Calculated properties

According to r²SCAN, substitutional Cu on the Si sublattice at the (211) twin boundary in C11b WSi2 (solute on the Si site 3.4 Å away from the interface plane, boundary area of 0.85 nm² per solute atom) (remark: not checked against measurements) has an energy change on moving the solute from a substitutional site in bulk WSi2 to the segregation site of 0.30 eV.

At the PBEsol level, Ni substituting for W at the tetragonal WSi2(110)/Ti-terminated TiN(111) coincidence interface (1 solute per 0.71 nm², 4:9 surface unit cell match, twist angle 0.2°, TiN strain 1.2% and 0.4%) (remark: not checked against measurements; an idealized interface, with no sites tried inside the TiN) shows an E_seg at the most stable segregation site, relative to a substitutional site in bulk WSi2 (negative if bound) of -2.21 eV.